{"compound": "AlGeP", "space_group": "P3m1", "system": "V_Al defect, 1a site at (0, 0, 0)", "method": "r²SCAN with HSE06 band edges", "remark": "further charges may be stable", "donor level (0/+) above Ev [eV]": 0.42, "donor level (0/+) below Ec [eV]": 0.87, "acceptor level (-/0) above Ev [eV]": 0.74, "acceptor level (-/0) below Ec [eV]": 0.55, "transition level (3-/-) above Ev [eV]": 1.11, "transition level (3-/-) below Ec [eV]": 0.18}
{"compound": "luzonite-type In₀.₂₅Ga₀.₇₅As", "system": "As_Ga defect, in the growth environment that most promotes this defect", "method": "r²SCAN+rVV10 with HSE06 band edges", "ΔHf (EF = E_VBM + Eg/2) [eV]": 1.42}
{"compound": "Ba2Si5N8", "space_group": "Pmn21", "system": "Al on Si's site, site 4b at 0.25 0.66 0.19, in the growth that favours it most", "method": "r²SCAN with HSE06 band edges", "ΔHf (EF = E_VBM + Eg/2) [eV]": 0.33}
{"compound": "monoclinic Ga₂S₃", "space_group": "Cc", "system": "Ga_S defect, 4a site at (0.2, 0.09, 0.63)", "method": "HSE", "remark": "further charges may be stable", "transition level (+/3+) above Ev [eV]": 0.61, "transition level (+/3+) below Ec [eV]": 2.34, "donor level (0/+) above Ev [eV]": 1.75, "donor level (0/+) below Ec [eV]": 1.19, "acceptor level (-/0) above Ev [eV]": 2.04, "acceptor level (-/0) below Ec [eV]": 0.91}
{"compound": "wurtzite GaN", "space_group": "P63mc", "system": "Ga on N's site, in the growth that favours it most", "method": "r²SCAN with HSE06 band edges", "remark": "further charges may be stable", "defect formation energy ΔHD,q (q = -2, EF = EV) [eV]": 12.42}
{"compound": "(100) Cu₂Fe₂Ge₄O₁₃ surface", "space_group": "P2₁/m", "system": "outermost layer O, subsurface half a plane of Ge, 2 O, half a plane of Ge, half a plane of Ge and Ge", "method": "r²SCAN+U", "surface formation energy [J/m^2]": 0.71}
{"compound": "Sr6ScAl(BO3)6", "space_group": "R-3", "system": "Be on B's site", "method": "r²SCAN with HSE06 band edges", "unpaired electron count at charge +1": 0.00, "unpaired electron count at charge 0": 1, "unpaired electron count at charge -1": 0.00}
{"compound": "(100) Al₂₀LaV₂ surface", "space_group": "Fd3̄m", "system": "outermost layer half a plane of Al, subsurface Al", "method": "r²SCAN", "work function [eV]": 4.33}
{"compound": "RbLaW2O8", "space_group": "C2/m", "system": "Ba on Rb's site, in the growth that favours it most", "method": "r²SCAN with HSE06 band edges", "remark": "further charges may be stable", "ΔHf (EF = E_VBM + Eg/2) [eV]": -0.89}
{"compound": "Fe₂W", "space_group": "P6₃/mmc", "system": "dilute S impurity", "method": "r²SCAN", "remark": "it replaces Fe", "solution energy at the solubility limit [eV]": 1.61, "solute relaxation volume [Å³ per solute atom]": -1.3}
{"compound": "BiSb3O9", "space_group": "P21/m", "system": "Si on Sb's site, site 4f at 0.47 0.01 0.7, in equilibrium with the phases into which the crystal would decompose", "method": "r²SCAN with HSE06 band edges", "ΔHf (EF = E_VBM + Eg/2) [eV]": 2.24}
{"compound": "β-NaFeO2-type MgN₂Sn", "system": "Sb_Sn defect", "method": "r²SCAN with HSE06 band edges", "donor level (0/+) above Ev [eV]": 2.24, "donor level (0/+) below Ec [eV]": 0.03}
{"compound": "(100) Ba₂FO₃Sc surface", "space_group": "I4mm", "system": "outermost layer Ba2FO3Sc, subsurface Ba2FO3Sc, from the bulk band edges", "method": "HSE", "IP [eV]": 4.72}
{"compound": "(001) CoEr₃Si₃ surface", "space_group": "C2/m", "system": "outermost layer ErSi, subsurface ErSi", "method": "r²SCAN", "work function [eV]": 3.08}
{"compound": "(100) Nb₃P surface", "space_group": "I4̄", "system": "outermost layer Nb, subsurface P and Nb", "method": "r²SCAN", "average surface stress (fxx + fyy)/2 (positive in tension) [N/m]": 3.6}
{"compound": "(0001) CaAl2Si2-type As₂BaMg₂ surface", "space_group": "P3̄m1", "system": "outermost layer Mg, subsurface As", "method": "r²SCAN+rVV10", "theoretical surface bandgap Eg [eV]": 1.40}